First-principles data

Calculations on Mn2Pd6Ag (C2/m) with r2SCAN meta-GGA (remark: not the ground state) yield a formation energy per atom of -0.3 eV atom⁻¹.
With rev-vdW-DF2, we obtain for Cr2ScTe4 (No. 12) (remark: doubtful: it includes the strain energy of another functional's geometry) a formation energy per atom of -0.5 eV atom⁻¹.
With HSE06 hybrid DFT, we obtain for SrBa2O3 (No. 71) a formation energy per atom of -2.6 eV atom⁻¹.
With r2SCAN meta-GGA, we obtain for ordered LiBa0.5Sr0.5Sb (No. 164) a formation energy per atom of -1.1 eV atom⁻¹.
With r²SCAN+rVV10, we obtain for HfZr3Co4Ni4Zn4 (P-43m) a formation energy per atom of -0.3 eV atom⁻¹.
With r2SCAN meta-GGA, we obtain for NiPt3Ta (No. 15) a formation energy per atom of -0.5 eV atom⁻¹.
Calculations on ordered RuPdSb0.75As0.25 (No. 215) with MS-B86bl yield a formation energy per atom of -0.1 eV atom⁻¹.
Calculations on ordered ZnSnP0.5Sb1.5 (No. 5) with r2SCAN meta-GGA (remark: doubtful: it includes the strain energy of another functional's geometry) yield a formation energy per atom of -0.1 eV atom⁻¹.
Calculations on SnIn2Ag2 (No. 127) with r2SCAN meta-GGA yield a formation energy per atom of 0.1 eV atom⁻¹.
Calculations on Al3MnY3Ge2 (No. 189) with DFT-LDA yield a formation energy per atom of -0.7 eV atom⁻¹.
Calculations on GaCr2N (No. 160) with HSE06 hybrid DFT (remark: doubtful: it includes the strain energy of another functional's geometry) yield a formation energy per atom of -0.1 eV atom⁻¹.
With DFT-LDA, we obtain for Te6As3P5 (Pm) (remark: doubtful: it includes the strain energy of another functional's geometry) a formation energy per atom of 0.1 eV atom⁻¹.